formula  space group  system  theory  result
CrAs2  C2/m  -  r2SCAN  atomic volume 15.1 Å^3/atom
Bi4Sb3Se  Pm  on the lattice of Bi4As3Se  HSE06  density of states within about 0.2 eV of the Fermi energy 0.363 states/eV per atom
TiZnSn  P63/mmc  on the lattice of TiZnAl  LDA  density of states within about 0.2 eV of the Fermi energy 1.007 states/eV per atom
Al3Te2Se2  C2/m  -0.75% biaxial strain in the (100) plane  PBEsol  density of states within about 0.2 eV of the Fermi energy 0.215 states/eV per atom; E_strain 0.946 meV per atom; mean in-plane stress σ∥ (positive = tensile) -0.844 GPa